{"compound": "PtSnO₄ (platinum tin oxide)", "space_group": "P2/m", "method": "r²SCAN", "computed band gap [eV]": 0.38}
{"compound": "TiGeO₄", "space_group": "Cmmm", "method": "an optimally tuned hybrid with spin-orbit coupling", "computed band gap [eV]": 3.32}